Simulation summary

crystal & space group & system & functional & density of states within about 0.2 eV of the Fermi energy [states/eV per atom] \\
\hline
TiNbV & P4/nmm & (110) surface, 8.9 Å film & r2SCAN+rVV10 & 1.387 \\